{"formula": "orthorhombic La3Zn", "sg": "Cmcm", "xc": "r2SCAN", "average volume per atom [Å^3/atom]": 31.4}
{"formula": "CuTaO2F2", "sg": "Cmcm", "xc": "r2SCAN", "average volume per atom [Å^3/atom]": 13.1}
{"formula": "hexagonal Hf6NiSi2", "sg": "P-62m", "xc": "r2SCAN", "average volume per atom [Å^3/atom]": 18.5}
{"formula": "tetragonal O5Pr2S2Ti2", "sg": "I4/mmm", "xc": "r2SCAN", "average volume per atom [Å^3/atom]": 15.9}
{"formula": "orthorhombic Ga5NaO12Ti2", "sg": "Pbam", "xc": "r2SCAN", "average volume per atom [Å^3/atom]": 11.0}
{"formula": "FeCuAl3", "sg": "P3m1", "xc": "r2SCAN", "average volume per atom [Å^3/atom]": 14.3}
{"formula": "Ta3NTe3", "sg": "P63/m", "xc": "r2SCAN", "average volume per atom [Å^3/atom]": 20.9}
{"formula": "tetragonal BiHf3", "sg": "I4/mmm", "xc": "r2SCAN", "average volume per atom [Å^3/atom]": 22.6}